DFT results

C15 ZrV₂ (Fd3̄m, no. 227) by PBEsol → density 6.717 g/cm³, mean distance to the nearest neighbour 2.713 Å, lattice constant a 7.255 Å, mean distance from the V site to its 6 nearest neighbours 2.565 Å; vs experiment: density = 6.4 g/cm³, a = 7.439 Å (C15)
orthorhombic HfZr₂NbSi₄ (Pmmm, no. 47) by PBE → density 6.731 g/cm³, mean distance to the nearest neighbour 2.685 Å, lattice constant a 3.826 Å, lattice constant b 4.791 Å, lattice constant c 7.621 Å, mean distance from the Hf site to its 4 nearest neighbours 2.678 Å